Calculated properties

When InAlN2 (Pna21) is calculated with PET-MAD-S 1.6 (machine-learned potential), the structural energy difference relative to the Pmc21 form is -22.87 meV atom⁻¹.
We ran rigid-ion Morse (force field) on MgZnO2 (R-3m) and found that its structural energy difference relative to the Pmc21 form is -94.60 meV atom⁻¹.
When ZnCdO₂ (#166) is calculated with LAK (remark: doubtful: it includes the strain energy of another functional's geometry), the structural energy difference relative to the Pmc21 form is 96.27 meV atom⁻¹.